First-principles data

ScTi5Rh6 in Cmmm, #65
functional: r2SCAN
computed E_g: 0.00 eV

AgZrO(PO4) in C2/c, #15
functional: HSE06
computed E_g: 4.70 eV

Ca2PtSi in Amm2, #38
functional: HSE06
computed E_g: 0.00 eV

C19H19FeN in P21
functional: HSE06
computed E_g: 4.47 eV

AgP2 in P21/c
functional: GW (G0W0 from r²SCAN)
computed E_g: 1.14 eV

TlHfPS5 in P-1, #2
functional: HSE06
computed E_g: 2.70 eV

NaBi2PaS6 in R3, #146
functional: HSE06
computed E_g: 2.41 eV

Fr2NaGdF6 in Fm-3m, #225
functional: HSE06
computed E_g: 8.31 eV

CsCoScSe3 in Cmcm, #63
functional: HSE06
computed E_g: 2.11 eV

K2MgHfSe4 in P2/m, #10
functional: HSE06
computed E_g: 1.79 eV

Sr2Ir5Zn12 in R-3m
functional: r2SCAN
computed E_g: 0.00 eV

CuFeO(PO4) in Pnma
functional: HSE06
computed E_g: 3.43 eV

BiMoO4Br in C2/m, #12
functional: HSE06
computed E_g: 3.67 eV

K3CrS4 in Fmm2, #42
functional: HSE06
computed E_g: 0.78 eV

NiInHfS3 in P-1, #2
functional: HSE06
computed E_g: 1.15 eV

Na3Mn(CO3)(PO4) in P21/m
functional: HSE06
computed E_g: 4.89 eV

C8H7KS2 in P21/c, #14
functional: HSE06
computed E_g: 2.74 eV

CeNp3S4 in Cmmm, #65
functional: HSE06
computed E_g: 0.00 eV

CuAlTiS4 in Imma, #74
functional: HSE06
computed E_g: 0.33 eV

Cs2Ce2US6 in C2/m, #12
functional: HSE06
computed E_g: 2.67 eV

Cs3Cd(NO3)I4 in Pnma
functional: r²SCAN+rVV10
computed E_g: 3.61 eV

BaGeAs2 in C2/c, #15
functional: r²SCAN+rVV10
computed E_g: 0.88 eV

YNiCu in Pmma, #51
functional: r2SCAN
computed E_g: 0.00 eV

C14H12ClNO2S in P-1, #2
functional: r²SCAN+rVV10
computed E_g: 3.17 eV

Rb3CaNi2F9 in P-3m1, #164
functional: HSE06
computed E_g: 6.49 eV

Mg2ZrRh4Ge in P4/mmm, #123
functional: HSE06
computed E_g: 0.00 eV

Rh2Ir in P-3m1, #164
functional: r2SCAN
computed E_g: 0.00 eV

Bi3Mg2Sb3O14 in R-3m, #166
functional: HSE06
computed E_g: 4.04 eV

Ba2PuAmO6 in Fm-3m
functional: HSE06
computed E_g: 2.53 eV

Ba2Ir2SnSi in P4mm, #99
functional: HSE06
computed E_g: 0.00 eV

TiNbGaC in P-6m2, #187
functional: r2SCAN
computed E_g: 0.00 eV

Ba3Sn4P6 in P21/m, #11
functional: r²SCAN+rVV10
computed E_g: 0.89 eV